Calculated properties

DD-PBE0 on HSE06 geometries run on bixbyite indium(III) oxide, S replacing O (S_O), charge +1, spin 1/2, about C1 symmetry, nucleus: In with 5 O at 2.08 to 2.34 Å and 1 S at 2.36 Å, 2.36 Å from the atom with the most spin (remark: this charge is never the stable one; the isotropic part lacks core polarization) finished: isotropic hyperfine coupling constant a_iso for ¹¹⁵In = -37.4 MHz, anisotropic ¹¹⁵In hyperfine interaction constant b (A∥ = a + 2b) = 4.24 MHz
HSE run on IGZO (InGaZnO4) in P2/m, Mg replacing Zn paired with the O self-interstitial (Mg_Zn–O_i), Ga and Zn ordered in rows, charge +1, spin 1/2, about Cs symmetry, nucleus: In with 5 O at 2.07 to 2.20 Å, 2.59 Å from the atom with the most spin (remark: the isotropic part lacks core polarization) finished: isotropic hyperfine coupling constant a_iso for ¹¹⁵In = -13.6 MHz, anisotropic ¹¹⁵In hyperfine interaction constant b (A∥ = a + 2b) = -1.56 MHz